Computed values

Ga3Al2As5 in Cm by SevenNet-l3i5 (machine-learned potential) -> atomic volume 23.8 Å^3/atom
W2SSe3 in P2/m by PET-OMat-S+D3(BJ) (machine-learned potential) -> atomic volume 19.4 Å^3/atom
YLuO3 in P-3m1 by PET-OMAD-S (machine-learned potential) -> atomic volume 12.8 Å^3/atom
PbSiC2 in P3m1 by PET-OMat-S+D3(BJ) (machine-learned potential) -> atomic volume 14.0 Å^3/atom